Crystal & Space group & System & Method & Remark & Result \\
\hline
D022 TiAl$_3$ & - & Zr$_{Al}$ (site 1 of 2), on 1 of 27 sublattice sites & optB88-vdW & - & DOS near E$_F$ (about ±0.4 eV) 0.491 states/eV per atom \\
K$_2$NaZnF$_6$ (potassium sodium zinc fluoride) & Fm$\bar{3}$m & (110) slab, 11.7 Å thick & r2SCAN & - & DOS near E$_F$ (about ±0.2 eV) 0.798 states/eV per atom \\
ordered Sn$_{0.5}$Ge$_{0.5}$S$_{0.5}$Se$_{1.5}$ & P2$_1$/m & free-standing 2D crystal, 1-layer-thick film & HSE06+D3 & - & energy of cleavage 0.21 J m-2 \\
α-PbO$_2$ & - & Pt$_{Pb}$, on 1 of 8 sublattice sites & r2SCAN+rVV10 & - & substitutional energy 1.31 eV \\
intermetallic Fe$_3$PtNi$_2$ (110) & P4/mmm & 7.3 Å thick & HSEsol & - & DOS near E$_F$ (about ±0.2 eV) 0.311 states/eV per atom; highest spin moment of any atom 3.465 μ_B \\
Na6AsPS8 & Pm & - & AM05 & - & enthalpy of formation -0.78 eV per atom \\
LaCoGeN & P4/nmm & - & PBEsol & without LO-TO splitting & highest phonon wavenumber at q = 0 (without LO–TO splitting) 597 cm^-1 \\
intermetallic TbHg (110) & Pm$\bar{3}$m & 5.2 Å thick & PBEsol & doubtful & DOS near E$_F$ (about ±0.2 eV) 4.470 states/eV per atom \\
intermetallic MoIr$_4$Cu$_3$Al$_4$ (100) & C2 & 12.2 Å thick & r2SCAN+SOC & - & DOS near E$_F$ (about ±0.2 eV) 0.520 states/eV per atom \\
LaRuAsO & P4/nmm & - & r2SCAN & - & DOS near E$_F$ (about ±0.2 eV) 0.253 states/eV per atom \\
NpS & Fm-3m & neutral S interstitial, 32-atom cell & PBEsol+D3(BJ)-ATM & - & DOS near E$_F$ (about ±0.4 eV) 2.758 states/eV per atom; spin polarisation near the Fermi level 79.27 %; net magnetic moment of the simulation cell (spin only) 63.01 μ_B; highest spin moment of any atom 3.304 μ_B \\
ordered W$_{0.5}$Mo$_{0.5}$ & - & slab cut parallel to the (100) plane, ≈8-Å-thick layer & LDA & - & DOS near E$_F$ (about ±0.2 eV) 1.099 states/eV per atom \\
intermetallic Sc$_3$Pt$_2$In (101) & P4/mmm & 9.4 Å thick & HISS & - & DOS near E$_F$ (about ±0.2 eV) 0.419 states/eV per atom \\
U$_2$N$_2$Te & P$\bar{3}$m1 & V$_{N}$[0], 30-atom supercell, referenced to the pure elements & rVV10 & - & formation energy 3.83 eV \\
intermetallic TiCoNiCu (110) & P4mm & 4.2 Å thick & AM05 & doubtful & magnetic moment per atom 0.00 μB per atom \\
Fe4Ir4Mn4Al3Ga & P-43m & - & PBEsol & - & enthalpy of formation -0.25 eV per atom \\